Calculated properties

Mg6O8Ti in C2/m by HSE06 → magnetic moment per atom 0.00 μB per atom
NThZr2 in Cmmm by r2SCAN → magnetic moment per atom 0.00 μB per atom
Be8S3Se7Zn2 in P1 by G0W0@r2SCAN (with r2SCAN's spin-orbit coupling added) → computed minimum direct band gap (G0W0+SOC) 4.27 eV, smallest vertical gap minus band gap by single-shot GW including spin-orbit effects 0.08 eV
chalcopyrite GeSb2Zn by HSEsol → computed E_g (direct) 0.61 eV, mass density 5.71 g/cm³, decomposition energy (negative if stable) 18 meV atom⁻¹
Er3As5O12 in P1 by r2SCAN → K_0 74 GPa
CsMoS2 in P-43m by HSE06 → computed E_g (direct) 1.48 eV, computed band gap with SOC 1.41 eV
3R-silver nickel oxide in R-3m, (01-12)-oriented surface, slab: large by the study of adsorption in BEEF-vdW (on RPBE's structures) → σ_BEEF-vdW(ΔE_ads(O)) 0.31 eV, BEEF-vdW ensemble standard deviation of the OOH adsorption energy 0.35 eV, BEEF-vdW ensemble uncertainty in the adsorption energy difference between O and OOH 0.24 eV
DyO6Tm3 in Ia-3 by r2SCAN → shear modulus G 73 GPa, Young's modulus 191 GPa